## Ni7Ge4 (Imm2), (103) surface, no spin
r²SCAN results
E_surf: 1.45 J/m^2